hydroxylated α-cristobalite SiO₂(101) (single silanols, 4.9 OH/nm²), reaction O-SiH3* + glycol → O-SiH2(OCH2CH2OH)* + H2 (co-reactant's ligand exchange; following O-H* + SiH3(NiPr2) → O-SiH3* + HNiPr2; the grafted Si is bonded to one O of the surface), simulation cell of area 1.63 nm² | r²SCAN+rVV10 (remark: charges from the smooth valence density) | Bader atomic charge on the reacting Si centre at the saddle point: 2.90 e